gaseous AuMe(PH3), name: methyl(phosphine)gold
functional: G0W0@ωB97X-D3(BJ)//ωB97X-D3(BJ)
remark: not checked against measurements
binding energy of occupied level 1, counted from the highest, with levels of like energy grouped: 8.7 eV
binding energy of occupied level 2, counted from the highest, with levels of like energy grouped: 10.2 eV
binding energy of occupied level 3, counted from the highest, with levels of like energy grouped: 10.5 eV
binding energy of occupied level 4, counted from the highest, with levels of like energy grouped: 10.5 eV
binding energy of occupied level 5, counted from the highest, with levels of like energy grouped: 13.1 eV
binding energy of occupied level 6, counted from the highest, with levels of like energy grouped: 14.1 eV

C2H4 adsorbed on bare bixbyite Y2O3(111), coverage 0.52 per nm², intact
functional: RPBE-D3//r2SCAN+rVV10
adsorbate binding energy Eb (more negative = stronger binding): -0.55 eV

amorphous InGaO_x (In/Ga = 1/5), Ga atom (bonded to 5 O; 3.85 Å from the defect) at interstitial H (charge -1; as H on metal; nearest metals Ga at 1.5 Å, Ga at 3.0 Å, Ga at 3.0 Å, Ga at 3.2 Å and Ga at 3.3 Å)
functional: r²SCAN
remark: such values missed their lab check; a learned potential made the glass; usually not the lowest form at this charge
⁷¹Ga QCC (C_Q): -16.3 MHz
η (EFG): 0.75

a Ga vacancy near the interface of SiO2 on the polar faces of Al0.25Ga0.75N, 1.2 Å into the Al0.25Ga0.75N from interface 2, the N face, (000-1), of Al0.25Ga0.75N against SiO2, at a site bonded to 4 N
functional: HSE06
remark: one site in one model; shallow levels aren't counted; the defect moves or rebonds away from this site; includes a wider rearrangement of the stack
q(EF = E_VBM), Al0.25Ga0.75N: 4 e
favored charge state under n-type-limit conditions, EF = EC of Al0.25Ga0.75N: -3 e

amorphous gallium zinc oxide (2:1 Ga:Zn) with one O replaced by F
functional: DD-PBE0
remark: a learned potential made the glass; not checked against measurements
site-to-site standard deviation of the oxygen vacancy filling energy (from ½F2, charge 0 → +1, EF at the conduction band minimum): 0.41 eV
site-to-site standard deviation of the oxygen vacancy filling energy (from ½F2, charge +2 → +1, EF at the conduction band minimum): 0.47 eV

monoclinic zirconium oxide, substitutional As impurity at the O site, on the O site with 3 Zr neighbours at a mean 2.09 Å, net spin 0 μB at charge +7 and 1 μB at charge +6
functional: HSE06
remark: it has rearranged away from the named sites; one charge is never the lowest (negative U); an unsure charge correction; one vibration describes it poorly; such values missed their lab check
Huang-Rhys parameter for charge state +7, from the relaxed geometry of charge state +6: 61
energy of the effective phonon mode at charge +7, 1D configuration coordinate for the +7/+6 transition: 35 meV
Huang-Rhys parameter for charge state +6, from the relaxed geometry of charge state +7: 65
energy of the effective phonon mode at charge +6, 1D configuration coordinate for the +7/+6 transition: 28 meV

Ge•(Si₂Ge) dangling bond near the relaxed Si0.25Ge0.75(001)/SiO2 boundary, 0.9 Å into the Si0.25Ge0.75 from interface 1, total charge 0, reaction: Ge-H + H2O → Ge-OH + H2
functional: r2SCAN+rVV10
remark: one path at one site in one model; an end point may not be fully relaxed; the reactants have a lower arrangement; not checked against measurements
activation energy of the forward reaction: 1.78 eV

WSi2 (tungsten disilicide) (space group I4/mmm), diffusion of interstitial P, on the way P takes a site of Si and pushes that atom out, at the highest saddle for diffusion in three dimensions, P next to 2 Si and 3 W
functional: r²SCAN
lower vibrational energy ħω of P perpendicular to the migration path (host atoms fixed): 57 meV
higher P vibrational frequency ħω normal to the jump path in a rigid host lattice: 80 meV

a-In–Ga–Zn–O with cation ratio In:Ga:Zn = 1:4:1, Ga atom (bonded to 4 O at 1.80 to 1.93 Å), defect-free, quenched sample 7
functional: HSE06 on r2SCAN geometries
remark: such values missed their lab check; a learned potential made the glass
⁷¹Ga QCC (C_Q): -31.3 MHz

hydrogen interstitial (H_i) in amorphous In-Hf oxide with In:Hf = 5:1, 155-atom sample no. 4, Fermi level at the conduction band minimum, against ½H2
functional: r²SCAN
remark: a learned potential made the glass; the activation energy is too high, to judge by measurements on In-Ga-Zn oxides
E_f + Em (lowest formation energy, long-range migration barrier), q = +1: 0.06 eV

niobium-doped cubic SrTiO3 (space group Pm-3m), 3.7% Ti-site substitution, 6.2×10²⁰ cm⁻³, periodic array of neutral dopants, at the undoped r2SCAN lattice, no spin-orbit coupling
functional: LAK on r2SCAN geometries
remark: not checked against measurements; forms that distort the whole host were lower
Ev(doped) − Ev(undoped) for the lowest sublevel of the split edge: -0.143 eV
spectral weight in the lowest-energy level arising from valence band edge splitting: 9 %
shift of the second-lowest VBM sublevel (doped − undoped): -0.034 eV
spectral weight of the second-lowest VBM-derived level: 91 %

gaseous PtHMe(cod), name: (1,5-cyclooctadiene)hydrido(methyl)platinum
functional: ωB97M-V//ωB97X-D3(BJ)
Pt 5d character of the orbital vacated on vertical ionization: 45 %
C 2p character of the orbital vacated on vertical ionization: 27 %
Pt 6s character of the orbital vacated on vertical ionization: 14 %
H 1s character of the orbital vacated on vertical ionization: 11 %
root-mean-square radius of the orbital emptied on vertical ionisation: 1.6 Å

ferroelectric orthorhombic hafnium dioxide, C-Mg pair (C_O–Mg_Hf), charge +1, spin 1/2, on the O site with 3 Hf at a mean 2.10 Å, about C1 symmetry
functional: r2SCAN on HSE06 geometries
remark: the electron may be partly the host's own
summed spin population Σρ(C): 0.57 electrons
summed spin population Σρ(Hf): 0.11 electrons
summed spin population Σρ(Mg): 0.02 electrons
summed spin population Σρ(O): 0.29 electrons

F on O's site in amorphous InGaZnO4 (cooled at 3 K/ps)
functional: HSE06 (relaxed in HSE06)
remark: a learned potential made the glass; not checked against measurements; some of the neutral vacancies are shallow in r2SCAN, and may ionise in a larger cell
standard deviation over sites of the Fermi level, counted upwards from the conduction band minimum, at which the ion takes two electrons and parts into a neutral O vacancy and a distant ion (charge +1): 0.21 eV

α-cristobalite SiO2(101) with 4.9 single silanols per nm², etch step (*O)3SiF + HF(g) + HF(g) → (*O)2SiF2 + *OH + HF(g) (HF breaking the Si-O back bond, with a second HF as the proton's relay), 1.63 nm² cell
functional: transition-state theory on ωB97M-V//r2SCAN+rVV10 with a CCSD(T) cluster correction
remark: r2SCAN+rVV10 missed its lab check on barriers
log10 of the unimolecular rate constant in s⁻¹ at 25 °C, adsorbed state to transition state: -14.8
log10 of the unimolecular rate constant in s⁻¹ at 250 °C, adsorbed state to transition state: -3.3
log10 of the unimolecular rate constant in s⁻¹ at 600 °C, adsorbed state to transition state: 2.7

beta-silicon nitride (space group P63/m), substitutional Tc impurity at the Si site, net spin 1 μB at charge -2 and 0 μB at charge -3, in a metastable form at charge -3
functional: DD-r2SCAN
remark: one charge is never the lowest (negative U); a lower electronic state was found; such barriers missed their lab check, and real ones can be far lower
Eb,n (classical, CC diagram, q = -2 before capture): 0.07 eV
Marcus-theory energy barrier to electron capture, initial charge -2: 0.05 eV